Simulation summary

Q: What does DFT-r2SCAN give for intermetallic SrPd4Au8 (space group I4/mmm, No. 139)?
A: The shortest Pd–Au distance is 2.71 Å and the shortest Sr–Au distance is 3.17 Å.

Q: What does DFT-r2SCAN give for potassium silver iridium fluoride (KAg2IrF8) (space group P2/m, No. 10)?
A: The shortest Ir–F distance is 1.92 Å, the shortest Ag–F distance is 2.20 Å and the shortest K–F distance is 2.58 Å.

Q: What does DFT-HSE06 give for protactinium plutonium zirconium nitride (PaPuZr2N4) (space group P2/m, No. 10)?
A: The calculated energy band gap is 0.0 eV.

Q: What does r²SCAN shifted to the HSE06 gap give for promethium samarium nitride (Pm5Sm3N8) (space group R-3m, No. 166)?
A: The long-wavelength index of refraction is 3.68, the ion-clamped dielectric constant is 13.6, the real refractive index (589 nm) is 2.72, the optical birefringence (λ → ∞) is 0.001, the double refraction for 589 nm light is 0.001 and the photon energy at which the direct absorption coefficient reaches 1 μm⁻¹ is 0.71 eV.

Task: estimate the DFT-r2SCAN result for intermetallic NaCeSn (space group P63/mmc, No. 194).
Answer: N(EF) with SOC 0.14 per eV per atom

Q: What does DFT-HSE06 give for cesium potassium ytterbium bromide (Cs2KYbBr6) (space group Fm-3m, No. 225)?
A: The calculated minimum vertical gap between the valence and conduction bands is 2.83 eV.

Task: estimate the DFT-r2SCAN result for intermetallic Mg6PtAu5 (space group Immm, No. 71).
Answer: hyperbolic bandwidth 0.00 eV and ⟨ε2^inter⟩ (800–2500 nm) 25

Q: What does r²SCAN+U give for VSiO(PO4)2 (space group P4/ncc, No. 130)?
A: The average Bader volume of V is 7.5 Å³, the average Bader volume of Si is 2.7 Å³, the average Bader volume of P is 2.7 Å³ and the average Bader volume of O is 15.5 Å³.

Task: estimate the r²SCAN+rVV10 result for potassium hafnium telluride (K4HfTe4) (space group P42/nmc, No. 137).
Answer: atomic volume 41 Å³ per atom

Task: estimate the DFT-r2SCAN result for erbium actinium neptunium oxide (ErAcNpO6) (space group P-31c, No. 163).
Answer: magnitude of the Np spin magnetic moment with spin-orbit coupling, excluding 4f moments 0.97 Bohr magnetons and net spin magnetic moment with spin-orbit coupling, excluding 4f moments 0.94 μB per formula unit

Q: What does r²SCAN+U give for Cr2TcAsO6 (space group P1)?
A: The energy above the hull (EAH) is 270 meV/atom and the calculated density is 5.42 g/cc.

Task: estimate the r²SCAN+U result for Cu3MgV4O14 (space group P1).
Answer: Cu 3d orbital occupancy per atom 9.1, DOS-weighted average of E − E_VBM over occupied Cu 3d states -3.14 eV, V 3d orbital occupancy per atom 2.9, DOS-weighted average of E − E_VBM over occupied V 3d states -3.39 eV, O 2p orbital occupancy per atom 4.9 and DOS-weighted average of E − E_VBM over occupied O 2p states -2.53 eV